MnMo$_2$Cl$_6$ [No. 131] was studied in r2SCAN+U, where its E(lowest non-FM order) − E(FM) equals -56.4 meV per magnetic atom.